First-principles data

formula; case; functional; remark; change in the ferromagnetic slab's spin moment on coating [μB per molecule]
clean Co(0001) single-crystal surface; ordered monolayer of the amine C4H11N (R-NH2 → RNH2*, R = butyl), 4.76 molecules per nm², 1 per cell; rev-vdW-DF2; "not checked against measurements; uncertain by about 0.2 μB"; -0.3